We ran GGA-PBE on Hg2Cd2Se2TeS (Cmm2) and found that its alloy formation enthalpy from the Pmm2 parent compounds HgCdSeTe and HgCdSeS is 7.737 meV per atom.